DFT results

CeSbN in P4/nmm
functional: r²SCAN
real part ε$_{1}$ of the complex permittivity for 633 nm light: 2.4
Im(ε) at 633 nm: 19